Computed values

N on O's site in amorphous InGaZnO4 of low density (4.75 g/cm³), charge 0, with N bonded to Ga at 1.89 Å, In at 2.15 Å, In at 2.25 Å
functional: r2SCAN
remark: a learned potential made the glass
Bader charge of that N: -1.14 e